DFT results

At the r²SCAN level, substitutional Sb at a Si dangling-bond site back-bonded to three N atoms near the SiO2/Si3N4 interface (a-Si3N4 side of interface 1, d = 6.8 Å) (remark: one site in one model; a metastable level in HSE06; the defect moves or rebonds away from this site; the same calculation in HSE06 missed its lab check) shows a -1/-2 CTL referenced to the VBM of amorphous Si3N4 of 1.95 eV.